DFT results

[harmonic transition-state theory on r²SCAN+rVV10//rev-vdW-DF2] *SiI3N(CH3)2 → *SiI2N(CH3)2 + *I on NbSi2(10-12) (Si-terminated) (remark: the same calculation in rev-vdW-DF2 missed its lab check on barriers; further bonds break past the saddle): base-10 logarithm of the forward reaction rate constant in s⁻¹ at 200 °C = 10.5, base-10 logarithm of the forward reaction rate constant in s⁻¹ at 300 °C = 10.8, base-10 logarithm of the forward reaction rate constant in s⁻¹ at 400 °C = 11.0, log10(k_rev/s⁻¹) at 300 °C, per site at unit coverages = -5.0, reactive sticking coefficient at 300 °C (log10) = -0.2
[harmonic transition-state theory on r²SCAN+rVV10//rev-vdW-DF2] the reaction NHNH* → NHN* + H* on Mo(111) (remark: the same calculation in rev-vdW-DF2 missed its lab check on barriers): base-10 logarithm of the forward reaction rate constant in s⁻¹ at 200 °C = 7.3, base-10 logarithm of the forward reaction rate constant in s⁻¹ at 300 °C = 8.3, base-10 logarithm of the forward reaction rate constant in s⁻¹ at 400 °C = 9.1, log10(k_rev/s⁻¹) at 300 °C, per site at unit coverages = 2.2, reactive sticking coefficient at 300 °C (log10) = 0.0
[harmonic transition-state theory on RPBE//rev-vdW-DF2] H loss from CHOH* to give COH* and H* on the N-terminated (10-11) facet of epsilon-TaN: base-10 logarithm of the forward reaction rate constant in s⁻¹ at 200 °C = 7.5, base-10 logarithm of the forward reaction rate constant in s⁻¹ at 300 °C = 8.6, base-10 logarithm of the forward reaction rate constant in s⁻¹ at 400 °C = 9.3, log10(k_rev/s⁻¹) at 300 °C, per site at unit coverages = 3.6
[harmonic transition-state theory on RPBE//rev-vdW-DF2] reaction cyclo[C(CH3)CH2CH2CHCH]* → MeCpH* + H* on Si-terminated PtSi(011) (axes b < a < c), MeCpH: 1-methylcyclopentadiene: base-10 logarithm of the forward reaction rate constant in s⁻¹ at 200 °C = 4.7, base-10 logarithm of the forward reaction rate constant in s⁻¹ at 300 °C = 6.3, base-10 logarithm of the forward reaction rate constant in s⁻¹ at 400 °C = 7.5, log10(k_rev/s⁻¹) at 300 °C, per site at unit coverages = 1.9
[harmonic transition-state theory on optB88-vdW//rev-vdW-DF2] reaction iPr-dad* → CH3CH(CH3)NCHCHNC(CH3)CH3* + H* on Al/Co-terminated CoAl(110), iPr-dad: 1,4-diisopropyl-1,4-diazabutadiene (remark: the same calculation in rev-vdW-DF2 missed its lab check on barriers): base-10 logarithm of the forward reaction rate constant in s⁻¹ at 200 °C = 5.9, base-10 logarithm of the forward reaction rate constant in s⁻¹ at 300 °C = 7.0, base-10 logarithm of the forward reaction rate constant in s⁻¹ at 400 °C = 7.9, log10(k_rev/s⁻¹) at 300 °C, per site at unit coverages = 5.7, reactive sticking coefficient at 300 °C (log10) = 0.0
[harmonic transition-state theory on rev-vdW-DF2] surface reaction AlHI* → AlI* + H* on the Al-terminated γ-TiAl(110) surface (remark: this method missed its lab check on barriers; no saddle, as the path falls straight to the products): base-10 logarithm of the forward reaction rate constant in s⁻¹ at 200 °C = 12.1, base-10 logarithm of the forward reaction rate constant in s⁻¹ at 300 °C = 12.2, base-10 logarithm of the forward reaction rate constant in s⁻¹ at 400 °C = 12.3, log10(k_rev/s⁻¹) at 300 °C, per site at unit coverages = 7.5
[harmonic transition-state theory on rev-vdW-DF2] the reaction CH3OH* + Cl* → CH3O* + HCl* on Ru(0001) (remark: this method missed its lab check on barriers; only an estimate, as no saddle converged): log10 of the forward rate coefficient in s⁻¹ per surface site at 200 °C, for unit coverages of the reactants = -0.6, log10 of the forward rate coefficient in s⁻¹ per surface site at 300 °C, for unit coverages of the reactants = 1.9, log10 of the forward rate coefficient in s⁻¹ per surface site at 400 °C, for unit coverages of the reactants = 3.6, log10(k_rev/s⁻¹) at 300 °C, per site at unit coverages = 11.6
[harmonic transition-state theory on r²SCAN+rVV10//rev-vdW-DF2] bond cleavage in adsorbed C2H5 yielding CH3CH* + H* on the Mo/Si termination of tetragonal MoSi2(110) (remark: the same calculation in rev-vdW-DF2 missed its lab check on barriers): base-10 logarithm of the forward reaction rate constant in s⁻¹ at 200 °C = 8.2, base-10 logarithm of the forward reaction rate constant in s⁻¹ at 300 °C = 9.1, base-10 logarithm of the forward reaction rate constant in s⁻¹ at 400 °C = 9.7, log10(k_rev/s⁻¹) at 300 °C, per site at unit coverages = 6.2